DFT results

Task: estimate the r²SCANh result for Hg$_{3}$BeSe$_{4}$ (#121).
Answer: volume 25.6 Å³/atom

Q: What does r²SCAN give for BaMg$_{5}$Ga$_{2}$ (110) (#71)?
A: The surface energy γ is 0.79 J m⁻².

Q: What does r²SCAN give for Sc$_{2}$Pt (102) (#62)?
A: The surface energy γ is 1.43 J m⁻².

Task: estimate the r²SCAN result for ThPdSi (I41md).
Answer: crystal density 9.49 g/cm³, ΔE vs. competing phases 11 meV atom⁻¹, cohesive energy per atom 5.88 eV/atom and density of states at the Fermi level 0.77 per eV per atom